DFT results

clean Cu(111), reaction Ru(C6H6)(chd) → C12H13Ru* + H* (by C-H scission; Ru(C6H6)(chd) = (benzene)(1,3-cyclohexadiene)ruthenium) at a full inhibitor layer of butanethiol (bound by BuSH → C4H9S* + ½ H2; 6.1 per nm²), less one molecule per cell,, 1.48 nm² supercell
functional: r2SCAN+rVV10
q_Bader of the reacting Cu atom at the transition state: 0.20 e
q_Bader of the reacting C atom at the transition state: -0.22 e
q_Bader of the reacting H atom at the transition state: -0.12 e